Mg₂Cd₃Se₂Te₃ (Imm2, no. 44) was studied in DFT-PBEsol, where its E_f equals -0.64 eV per atom.
Li₃NbS₃Te (R3m, no. 160) was studied in DFT (r2SCAN) (remark: without LO-TO splitting), where its highest phonon wavenumber at q = 0 (without LO–TO splitting) equals 477 cm^-1.
FeNbVO6 (P1) was studied in BEEF-vdW, where its mean atomic volume equals 12.5 A^3/atom.
Within hybrid DFT (HSE06), RbNCO (R3m) is found to have a calculated bandgap energy of 5.63 eV.
Within hybrid DFT (HSE06), LuTiSn (P4/nmm) is found to have a frequency of the lowest Γ-point optical mode (negative values denote imaginary frequencies) of 70.53 cm^-1.
Within DFT-PBEsol, Hg₄Zn₂S₃Se₃ (P3m1, no. 156) (biaxial ε∥ = -0.75%, (0001) plane) (remark: without LO-TO splitting) is found to have a highest phonon wavenumber at q = 0 (without LO–TO splitting) of 317 cm^-1.
AlB2-type hafnium diboride was studied in r²SCAN+rVV10, where its density of states within about 0.4 eV of the Fermi energy equals 0.096 states/eV per atom.
CaCu₂Sn₂ (C2/m, no. 12) was studied in AM05, where its density of states within about 0.2 eV of the Fermi energy equals 0.358 states/eV per atom.
Within DFT-PBEsol, Ca2PI (P-3m1) is found to have a hole eff. mass (directional harmonic avg.) of 0.812 m_0, a G_VRH of 14.45 GPa, a Young's modulus (Voigt–Reuss–Hill average) of 37.95 GPa, a C11 of 69.41 GPa and a C12 of 22.94 GPa.
AuAs3O8 (C2/m) was studied in r²SCAN+rVV10, where its E_f equals -1.02 eV per atom.
Sr₂CdAsSb (Cmc2₁, no. 36) (biaxial ε∥ = +0.5%, (010) plane) was studied in DFT (r2SCAN) (remark: without LO-TO splitting), where its highest phonon wavenumber at q = 0 (without LO–TO splitting) equals 165 cm^-1.
BaAgSn3 (I4mm) was studied in DFT (r2SCAN), where its frequency of the lowest Γ-point optical mode (negative values denote imaginary frequencies) equals 53.18 cm^-1.
Within DFT-PBEsol, Al3NP2 (P3m1) (-3% biaxial strain in the (0001) plane) is found to have a mean atomic volume of 16.1 A^3/atom.
Within DFT-PBEsol, AgGa4AlSe8 (P-42m) is found to have a calculated smallest valence-to-conduction band gap at the same k-point of 0.691 eV.
BeZn₂CdTe₄ (P4̄2m, no. 111) was studied in DFT-PBEsol, where its compression modulus equals 50 GPa.
Within rVV10, InGeCrF6 (P3) is found to have a G_VRH of 12.33 GPa, a Young's modulus (Voigt–Reuss–Hill average) of 31.08 GPa, a C11 of 63.07 GPa, a C12 of 32.54 GPa, a C13 of 14.10 GPa and a C33 of 14.24 GPa.